Simulation summary

With DFT-r2SCAN, we obtain for SrPt<sub>2</sub>PbGe in P4/nmm a ρ<sub>calc</sub> of 11.34 g cm⁻³, a mean NN distance of 2.726 Å, a unit-cell parameter a of 4.581 Å, a c-axis lattice parameter of 10.57 Å and a mean Pb-site bond distance (CN = 4) of 2.888 Å.
Calculations on SrMnWO<sub>6</sub> in P312 with DFT-HSE06 yield a ρ<sub>calc</sub> of 5.872 g cm⁻³, a mean NN distance of 1.964 Å, a unit-cell parameter a of 5.062 Å, a c-axis lattice parameter of 5.384 Å and a mean W-site bond distance (CN = 6) of 1.908 Å.
Calculations on K<sub>2</sub>VI<sub>5</sub>Br in I4mm with DFT-r2SCAN yield a ρ<sub>calc</sub> of 4.094 g cm⁻³, a mean NN distance of 2.913 Å, a unit-cell parameter a of 8.461 Å, a c-axis lattice parameter of 9.559 Å and a mean K-site bond distance (CN = 12) of 3.967 Å.
Calculations on CaNa<sub>2</sub>I<sub>4</sub> in C2/m with DFT-PBEsol yield a ρ<sub>calc</sub> of 3.891 g cm⁻³, a mean NN distance of 3.124 Å, a unit-cell parameter a of 14.93 Å, a length of lattice vector b of 4.338 Å, a c-axis lattice parameter of 9.521 Å and a lattice angle β of the conventional cell of 124.8 °.
With DFT-r2SCAN, we obtain for In4N2PAs in P3m1 a ρ<sub>calc</sub> of 5.880 g cm⁻³, a mean NN distance of 2.287 Å, a unit-cell parameter a of 3.865 Å and a c-axis lattice parameter of 12.95 Å.
With DFT-r2SCAN, we obtain for CoAu5 in C2/m (remark: doubtful: the cell may not be fully relaxed) a ρ<sub>calc</sub> of 17.32 g cm⁻³, a mean NN distance of 2.778 Å, a length of lattice vector b of 2.911 Å, a c-axis lattice parameter of 7.978 Å, a lattice angle β of the conventional cell of 114.2 ° and a mean Co-site bond distance (CN = 12) of 2.816 Å.
Calculations on Fe<sub>7</sub>InCN in P4<sub>2</sub>/mmc with DFT-PBEsol yield a ρ<sub>calc</sub> of 8.385 g cm⁻³, a mean NN distance of 2.023 Å, a unit-cell parameter a of 5.303 Å and a c-axis lattice parameter of 7.488 Å.
With DFT-r2SCAN, we obtain for BaRuF<sub>6</sub> in R-3m a ρ<sub>calc</sub> of 5.031 g cm⁻³, a mean NN distance of 2.035 Å, a unit-cell parameter a of 7.499 Å, a c-axis lattice parameter of 7.164 Å and a mean Ru-site bond distance (CN = 6) of 1.928 Å.